With RPBE ΔSCF on r2SCAN+rVV10 geometries, we obtain for a surface Ti atom (bonded to H and 8 Si, and to C of the adsorbate; level with the adsorbate-free surface's top heavy atom) beside reacted Pt(MeCp)Me3 (split into C3H9Pt (on Si and Ti) and C6H7 (on Ti)) on bare C54-TiSi2(001) (coverage 0.64 per nm²) (remark: its lab check passed, but had no case like this; the thin slab distorts; the surface is metastable, as it has a lower form; its calibration, in a metal, may not carry over; other products may be lower) a Ti 2p3/2 core-electron binding energy (CEBE) from E_F on a scale anchored to one measured line of 454.08 eV.
With PBEsol ΔSCF on r2SCAN+rVV10 geometries, we obtain for a surface Ti atom (bonded to 5 N, and to C of the adsorbate; level with the adsorbate-free surface's top heavy atom) beside reacted hexafluorobutadiene (split into C4F5 (on Ti) and F (on Ti)) on pristine TiN(100) (at a coverage of 0.86/nm²) (remark: its lab check passed, but had no case like this; its calibration, in a metal, may not carry over; other products may be lower) a Ti 2p3/2 core-electron binding energy (CEBE) from E_F on a scale anchored to one measured line of 454.88 eV.